Calculated properties

With PBE0-D3(BJ), we obtain for gaseous SnEt a r(Sn-C) between the central atom and the ligand of 2.199 Å, a q(Sn) of the central atom, IAO of 0.28 e and an atoms-in-molecules (AIM) charge of the central Sn atom of 0.43 e.

With PBE0-D3(BJ), we obtain for gaseous Sn(iPr)Cl3 a r(Sn-C) between the central atom and the ligand of 2.149 Å, a r(Sn-Cl) between the central atom and the ligand of 2.320 Å, a q(Sn) of the central atom, IAO of 1.24 e and an atoms-in-molecules (AIM) charge of the central Sn atom of 1.88 e.

With ωB97X-D3(BJ), we obtain for gaseous SnMe2(OMe)⁺ (singlet, cation of: methoxodimethyltin) a center–ligand internuclear distance R(Sn–C) of 2.087 Å, a distance between the tin and oxygen atoms of 1.898 Å, a bond angle ∠(C–Sn–C) of 137 deg, a minimum C-Sn-O angle of 109 deg and a largest C–Sn–O bond angle of 115 deg.

Calculations on gaseous SnMe3(CH2SiMe3) (name: trimethyl(trimethylsilylmethyl)tin) with ωB97X-D3(BJ) yield a center–ligand internuclear distance R(Sn–C) of 2.137 Å, a minimum bond angle θ(C–Sn–C) of 108 deg and a maximum C-Sn-C angle of 113 deg.

Calculations on gaseous SnEtCl⁺ (doublet, cation of: chloro(ethyl)tin) with ωB97X-D3(BJ) yield a center–ligand internuclear distance R(Sn–C) of 2.372 Å, a distance between the tin and chlorine atoms of 2.277 Å and an angle C-Sn-Cl of 99 deg.

With PBE0-D3(BJ), we obtain for gaseous Sn(iBu)4 a r(Sn-C) between the central atom and the ligand of 2.166 Å, a q(Sn) of the central atom, IAO of 1.05 e and an atoms-in-molecules (AIM) charge of the central Sn atom of 1.54 e.

Calculations on gaseous SnMe2F2 (name: difluorodimethyltin) with ωB97X-D3(BJ) yield a center–ligand internuclear distance R(Sn–C) of 2.106 Å, a center–ligand internuclear distance R(Sn–F) of 1.924 Å, a bond angle ∠(C–Sn–C) of 127 deg, an angle C-Sn-F of 106 deg and a bond angle ∠(F–Sn–F) of 103 deg.

Calculations on gaseous SnMe3(O2CH) (name: (formato)trimethyltin) with ωB97X-D3(BJ) yield a center–ligand internuclear distance R(Sn–C) of 2.116 Å, a shortest centre–ligand Sn–O bond distance of 2.065 Å, a longest Sn–O distance from the central atom to a ligand of 2.849 Å, a minimum bond angle θ(C–Sn–C) of 113 deg, a maximum C-Sn-C angle of 118 deg and a minimum C-Sn-O angle of 81 deg.

Calculations on gaseous SnMe(NMe2) (name: (dimethylamido)(methyl)tin) with ωB97X-D3(BJ) yield a center–ligand internuclear distance R(Sn–C) of 2.180 Å, a distance between the tin and nitrogen atoms of 2.020 Å and an angle C-Sn-N of 97 deg.

With ωB97X-D3(BJ), we obtain for gaseous SnMe3(GeH3)⁺ (doublet, cation of: (germyl)trimethyltin) a center–ligand internuclear distance R(Sn–C) of 2.111 Å, a distance between the tin and germanium atoms of 2.859 Å, a bond angle ∠(C–Sn–C) of 118 deg, a minimum C-Sn-Ge angle of 97 deg and a largest C–Sn–Ge bond angle of 98 deg.

Calculations on gaseous SnMe2(OMe)⁻ (singlet, anion of: methoxodimethyltin) with ωB97X-D3(BJ) yield a center–ligand internuclear distance R(Sn–C) of 2.230 Å, a distance between the tin and oxygen atoms of 2.085 Å, a bond angle ∠(C–Sn–C) of 93 deg and an angle C-Sn-O of 96 deg.

Calculations on gaseous SnMe3Br with PBE0-D3(BJ) yield a r(Sn-C) between the central atom and the ligand of 2.136 Å, a r(Sn-Br) between the central atom and the ligand of 2.509 Å, a q(Sn) of the central atom, IAO of 1.18 e and an atoms-in-molecules (AIM) charge of the central Sn atom of 1.64 e.

Calculations on gaseous Sn(iPr)(NMe2)2⁻ (singlet, anion of: bis(dimethylamido)(isopropyl)tin) with ωB97X-D3(BJ) yield a center–ligand internuclear distance R(Sn–C) of 2.246 Å, a shortest centre–ligand Sn–N bond distance of 2.116 Å, a longest Sn–N distance from the central atom to a ligand of 2.146 Å, a minimum C-Sn-N angle of 94 deg, a largest C–Sn–N bond angle of 98 deg and a bond angle ∠(N–Sn–N) of 90 deg.

Calculations on gaseous SnMe(OMe)2 (name: dimethoxo(methyl)tin) with ωB97X-D3(BJ) yield a center–ligand internuclear distance R(Sn–C) of 2.144 Å, a center–ligand internuclear distance R(Sn–O) of 1.979 Å, a minimum C-Sn-O angle of 103 deg, a largest C–Sn–O bond angle of 104 deg and a bond angle ∠(O–Sn–O) of 105 deg.

Calculations on gaseous SnMe2⁻ (doublet, anion of: dimethyltin) with ωB97X-D3(BJ) yield a center–ligand internuclear distance R(Sn–C) of 2.241 Å and a bond angle ∠(C–Sn–C) of 91 deg.

Calculations on gaseous SnMe(NH2)2⁻ (singlet, anion of: diamido(methyl)tin) with ωB97X-D3(BJ) yield a distance between the tin and carbon atoms of 2.212 Å, a center–ligand internuclear distance R(Sn–N) of 2.143 Å, an angle C-Sn-N of 91 deg and a bond angle ∠(N–Sn–N) of 101 deg.

With PBE0-D3(BJ), we obtain for gaseous SnMe3(OiPr) a r(Sn-C) between the central atom and the ligand of 2.141 Å, a r(Sn-O) between the central atom and the ligand of 1.986 Å, a q(Sn) of the central atom, IAO of 1.37 e and an atoms-in-molecules (AIM) charge of the central Sn atom of 1.81 e.

Calculations on gaseous SnEt⁻ (triplet, anion of: ethyltin) with ωB97X-D3(BJ) yield a center–ligand internuclear distance R(Sn–C) of 2.251 Å.

Calculations on gaseous SnMe3(SiH3) with PBE0-D3(BJ) yield a r(Sn-C) between the central atom and the ligand of 2.150 Å, a r(Sn-Si) between the central atom and the ligand of 2.573 Å, a q(Sn) of the central atom, IAO of 0.94 e and an atoms-in-molecules (AIM) charge of the central Sn atom of 1.28 e.

Calculations on gaseous SnMeCl3⁺ (doublet, cation of: trichloro(methyl)tin) with ωB97X-D3(BJ) yield a distance between the tin and carbon atoms of 2.438 Å, a center–ligand internuclear distance R(Sn–Cl) of 2.239 Å, an angle C-Sn-Cl of 99 deg and a bond angle ∠(Cl–Sn–Cl) of 118 deg.

Calculations on gaseous Sn(nBu)Cl3⁺ (doublet, cation of: butyltrichlorotin) with ωB97X-D3(BJ) yield a center–ligand internuclear distance R(Sn–C) of 2.379 Å, a center–ligand internuclear distance R(Sn–Cl) of 2.248 Å, a minimum C-Sn-Cl angle of 99 deg, a largest C–Sn–Cl bond angle of 104 deg, a minimum bond angle θ(Cl–Sn–Cl) of 115 deg and a maximum Cl-Sn-Cl angle of 116 deg.

With ωB97X-D3(BJ), we obtain for gaseous SnMeBr⁻ (doublet, anion of: bromo(methyl)tin) a distance between the tin and carbon atoms of 2.220 Å, a distance between the tin and bromine atoms of 2.666 Å and an angle Br-Sn-C of 92 deg.